When the (11-20) surface of rhombohedral CsLuS₂ in R-3m (8.1 Å thick film) is calculated with RPBE, the valence band maximum below the vacuum level is 4.11 eV.